| Compound | System | Theory | Remark | Result |
|---|---|---|---|---|
| borophosphosilicate glass with three B and two P to 14 Si (modelled as Si28B6P4O75) | reaction B-O + NH3 → B-NH2 + H-O of one molecule with one B-O bond, at one 1.38 Å bond picked for a low transition state, with the attacked B bonded to 3 O, and the leaving O to 1 B and 1 P at an angle of 140° to the bond | transition-state theory on r2SCAN+rVV10 | not checked against measurements; the glass is a bond-switching model; other bonds change too; no tunnelling or back reaction | log10 of the frequency factor in s⁻¹ at 900 °C, zero-point term included 13.0 |
| HfO₂ glass | reaction Hf-O + H2O → Hf-OH + H-O of one molecule with one Hf-O bond, single reaction site chosen for low ETS and low E_product, 1.92 Å bond, first shell of attacked Hf: 7 O, of leaving O: 2 Hf, θ(Hf–O–Hf) = 113° | transition-state theory on r2SCAN+rVV10 | not checked against measurements; a learned potential made the glass; other bonds change too; the attacked bond doesn't fully break; no tunnelling or back reaction | log10 of the frequency factor in s⁻¹ at 25 °C, zero-point term included 14.6; log10 of the frequency factor in s⁻¹ at 400 °C, zero-point term included 13.7; log10 of the frequency factor in s⁻¹ at 900 °C, zero-point term included 13.4 |